Task: estimate the PBEsol result for trigonal ordered Rb0.5Na0.5ZnP [P-3m1].
Answer: lowest zone-centre optic mode frequency (negative when imaginary) 60.60 cm^-1

Task: estimate the PET-OMAD-S (machine-learned potential) result for orthorhombic Pb3ZnSeTe3 [Amm2].
Answer: lowest zone-centre optic mode frequency (negative when imaginary) 27.92 cm^-1

Q: What does SevenNet-0 (machine-learned potential) give for TaNbWMo [P4mm]?
A: The lowest zone-centre optic mode frequency (negative when imaginary) is 83.90 cm^-1.

Q: What does PET-OMAD-S (machine-learned potential) give for tetragonal Ti5Rh [P4/mmm]?
A: The lowest zone-centre optic mode frequency (negative when imaginary) is 107.8 cm^-1.